Simulation summary

Within PBEsol, Co2AuCu3Sn6 in P312 (+1.2% uniaxial strain along [11-20]) is found to have a cell length c of 5.117 Å, a theoretical density of 9.186 g/cm^3, a mean nearest-neighbour (NN) spacing of 2.561 Å, a smallest first-neighbour distance of cobalt of 2.558 Å, a largest Co–ligand distance in the first coordination shell of 2.640 Å and a mean ε_trans of -0.393 %.

Within PBEsol, KNaMg2As2 in P4mm (-1.5% biaxial strain in the (100) plane) is found to have a cell length c of 7.353 Å, a theoretical density of 2.993 g/cm^3, a mean nearest-neighbour (NN) spacing of 2.842 Å, a smallest first-neighbour distance of magnesium of 2.667 Å, a largest Mg–ligand distance in the first coordination shell of 2.705 Å and a strain component in the direction normal to (100) of 0.587 %.

RuNiAl4 in No. 166 (+1% equibiaxial strain in (10-10)) was studied in PBEsol, where its cell length c equals 20.30 Å, its theoretical density equals 4.672 g/cm^3, its mean nearest-neighbour (NN) spacing equals 2.466 Å, its smallest first-neighbour distance of ruthenium equals 2.490 Å, its largest Ru–ligand distance in the first coordination shell equals 2.564 Å and its strain component in the direction normal to (10-10) equals -1.055 %.

Na2BiNbO6 in R3 was studied in PBEsol (remark: doubtful), where its cell length c equals 13.85 Å.